First-principles data

Crystal & Symmetry & System & Method & Remark & Net moment [μB/atom] \\
\hline
Al1 Mn2 O6 & No. 162 & (101̄0) face, 16.3 Å thick film & optPBE-vdW & - & 0.6 \\
Ge2 Mn1 & No. 69 & - & r2SCAN & - & 1.0 \\
Cu2 Ti1 & No. 194 & (101̄0) face, 12.5 Å thick film & HSE06 & - & 0.6 \\
Co1 In2 Sc3 & No. 123 & - & LDA+SOC & - & 0.0 \\
Ce6 Co1 Sn2 & No. 189 & - & mBEEF & doubtful & 0.8 \\
Ni1 Rh7 & No. 71 & - & PBEsol & - & 0.2 \\
Co1 Pd2 & No. 12 & (001) face, 17.8 Å thick film & PBEsol & - & 0.9 \\
Ni3 Rh1 & No. 139 & (100) face, 7.1 Å thick film & vdW-DF2 & - & 0.7 \\
Co5 Si1 & No. 123 & (101) face, 5.0 Å thick film & LDA & - & 1.1 \\
Bi1 Br1 Mn1 Se2 & - & thin (001)-oriented layer, t ≈ 13 Å, outermost Bi atoms replaced with Sb & PBEsol & - & 1.0 \\
Cr1 Fe1 O6 Sr4 & No. 12 & - & TM & not the ground state; doubtful: the run may have ended in a false, metastable or unconverged electronic or spin state & 0.5 \\
RuCo2Ag & P3m1 & (11-20) surface, 7.9 Å film & rev-vdW-DF2 & - & 0.9 \\